Crystal, Symmetry, System, Functional, Remark, Result
Fe5Co2, "R-3m, No. 166", -, EAM (force field), -, bulk modulus B0 182 GPa
MgMnO2, "P21/m, No. 11", "neutral interstitial O (O_i), simulation box of 32 atoms", DFT-HSE06, -, calculated max. energy gap near EF 3.688 eV; calculated E_gap (HOMO-LUMO) 3.688 eV; total magnetization of the cell 0.000 μ_B; maximum spin magnetic moment on a single atom 4.520 μ_B
Sc2Pt9Ni, "P4/mmm, No. 123", "Ag at the Pt position (Ag_Pt) (site 1 of 4), 1/18 substitution", DFT-r2SCAN, doubtful, total magnetization of the cell 3.699 μ_B; maximum spin magnetic moment on a single atom 1.174 μ_B
Ta4NbW3Ir2, Amm2, -, DFT-HSE06, doubtful: the cell and its end members may not have kept one structure, excess enthalpy over a mechanical mixture of I4/mmm Ta2W2Ir and I4/mmm Ta2Nb2Ir -25.92 meV atom⁻¹
Na2AgCl3(010) surface, "Immm, No. 71", 11.1 Å thick film, DFT-HSE06, -, ionization potential (IP) 6.6 eV
Si2As2O, Cmc21, -, DFT-HSE06, -, average volume per atom 20 Å3/atom
LaCuOTe, "P4/nmm, No. 129", "neutral missing Te atom (V_Te), 32-atom supercell, referenced to the pure elements", r2SCAN+D3(BJ), -, E_form 2.7 eV
Ti2NbMoSe8, "P1, No. 1", "Bi at the Se position (Bi_Se) (site 1 of 4), 1/32 substitution", HSE06+D3(BJ), doubtful: it includes the strain energy of another functional's geometry, substitutional energy 2.4 eV
Mg3Ir2Cu, "C2/m, No. 12", "Au at the Ir position (Au_Ir), 1/8 substitution", vdW-DF-cx, doubtful: it includes the strain energy of another functional's geometry, substitutional energy -0.5 eV
Au2Cu8Si(100) surface, "C2/m, No. 12", 6.3 Å thick film, DFT-r2SCAN, -, calculated E_gap 0.0 eV
FeCo5, P-62m, -, DFT-HSE06, -, calculated E_gap 0.0 eV
ordered Hf1.5Ti1.5CN2, "P4mm, No. 99", -, vdW-DF2, -, density of electronic states g(E) within roughly 0.4 eV on either side of the Fermi level 0.318 states/eV per atom
BaZrP2, R-3m, -, PET-OMAD-S (machine-learned potential), -, heat of formation -1.2 eV/atom
TaVO5(100) surface, "P4/n, No. 85", 10.2 Å thick film, DFT-HSE06, doubtful: the cell's symmetry or starting geometry may have kept it from a lower structure, calculated E_gap 2.8 eV
CsLi2Sb, Pmmn, "(100) surface, 14.3 Å film", DFT-PBEsol, -, ionization potential (IP) 3.5 eV
MgLa2Ga2, "P4/mbm, No. 127", -, DFT-r2SCAN, -, lattice parameter a 7.625 Å; lattice constant c 4.654 Å
ZrNi2Ge3(101) surface, "I4/mmm, No. 139", 7.7 Å thick film, DFT-HSE06, doubtful: it includes the strain energy of another functional's geometry, surface formation energy 1.7 J m-2
GeSi4C2, "Cm, No. 8", "neutral missing Si atom (V_Si) (site 4 of 8), simulation box of 42 atoms", OFR2, -, density of electronic states g(E) within roughly 0.4 eV on either side of the Fermi level 0.169 states/eV per atom
RuZn2Si, -, "(10-10)-oriented film, thickness t ≈ 10 Å (ordered-cell indices), Co substitution at the outermost Ru sites", BEEF-vdW, doubtful, density of electronic states g(E) within roughly 0.2 eV on either side of the Fermi level 0.420 states/eV per atom
LaRuSn, C2/m, "(001) surface, 19.9 Å film", DFT-r2SCAN, -, mean NN distance 2.574 Å; geometric slab thickness excluding atomic radii 18.35 Å; minimum atomic pair distance r_min 2.395 Å
BaSr4Ca8, C2/m, "(110) surface, 15.5 Å film", r2SCAN+SOC, -, density of electronic states g(E) within roughly 0.2 eV on either side of the Fermi level 1.252 states/eV per atom
NbCrNi14, "P4/mmm, No. 123", "Mn at the Ni position (Mn_Ni) (site 1 of 5), 1/28 substitution", DFT-PBEsol, -, lattice parameter a 4.984 Å; lattice constant c 6.998 Å; average distance from the dopant site to its 12 nearest neighbors 2.500 Å; lattice volume change on a per-atom basis 0.622 %
Y2Sc4InN7, "R-3m, No. 166", "Cd at the Sc position (Cd_Sc) (site 2 of 2), 1/12 substitution", DFT-r2SCAN, doubtful, total magnetization of the cell 0.371 μ_B; maximum spin magnetic moment on a single atom 0.037 μ_B
CdSnPSb, "Cc, No. 9", -, DFT-PBEsol, -, heat of formation 0.0 eV/atom
CaGaAlS4, Cmcm, "neutral S vacancy (4-fold site), 56-atom cell", DFT-PBEsol, -, max. displacement of host atoms 0.521 Å
CaMgSb2, -, "(100)-oriented film, ~9 Å thick ({100} of the parent tetragonal lattice), outermost Mg replaced by Zn", DFT-r2SCAN, -, ionization potential (IP) 4.3 eV
Mg2Y3Au3Zn(010) surface, "Amm2, No. 38", 19.5 Å thick film, DFT-PBEsol, -, density of electronic states g(E) within roughly 0.2 eV on either side of the Fermi level 0.803 states/eV per atom
Ti5Si3, "P63/mcm, No. 193", "Na at the Ti position (Na_Ti) (15-fold site), 1/20 substitution", MACE-MPA-0 (machine-learned potential), -, substitutional energy 3.0 eV
NaLiZnTe2, P3m1, -, DFT (LDA), -, calculated E_gap 0.7 eV
FeZn3, "I4/mmm, No. 139", -, HSE12s, -, density of electronic states g(E) within roughly 0.4 eV on either side of the Fermi level 0.235 states/eV per atom; near-EF spin polarization -25.49 %; maximum spin magnetic moment on a single atom 2.985 μ_B
Cd4S3Se, R3m, "Ga substituting for Cd (site 1 of 8), 1 in 24", rev-vdW-DF2, "doubtful: the cell, or its vacuum, may be too small for this result", calculated max. energy gap near EF 0.273 eV
VSnO2, R-3m, -, DFT-HSE06, -, density of electronic states g(E) within roughly 0.4 eV on either side of the Fermi level 0.096 states/eV per atom; near-EF spin polarization 10.03 %; maximum spin magnetic moment on a single atom 1.694 μ_B